When a (11-20)-oriented ordered AlAs₀.₅Sb₀.₅ surface in R3m (film thickness 8.5 Å) is calculated with PBE+D3 (remark: doubtful: it includes the strain energy of another functional's geometry), the surface energy is 0.74 J/m². When a neutral Se antisite on the S site in NbPtSSe₃ in P3m1 (supercell of 24 atoms) is calculated with PBE+D3(BJ), the mean outward shift of the defect site's first shell of neighbours is 0.173 Å and the largest shift of a host atom is 0.214 Å. When TlAs in F-43m is calculated with PBE, the volume is 31.9 Å³ per atom. When ordered Sn₀.₅Si₀.₅O₂ in C2 is calculated with rSCAN, the hole mass (harmonic mean over directions) is 1.943 m_e. We ran PBE+D3 on a (100)-oriented orthorhombic magnesium silicon nitride surface in Pna2₁ (film thickness 5.3 Å) (remark: doubtful: it includes the strain energy of another functional's geometry) and found that its surface energy is 2.22 J/m². When LiTaO3 (R3c) is measured, the band gap is 4.7 eV. We ran vdW-DF2 on ilmenite-type lithium tantalate in R-3 and found that its computed band gap is 4.22 eV. When a (001)-oriented WTiO₄ surface in P2₁/c (film thickness 9.8 Å) is calculated with PBEsol, the mean distance to the nearest neighbour is 1.881 Å, the distance between the film's outermost nuclei is 9.073 Å and the shortest distance between two atoms is 1.778 Å. When ordered Zn₀.₅Hg₀.₅Te in P-4m2 is calculated with r2SCAN, the volume is 31.8 Å³ per atom.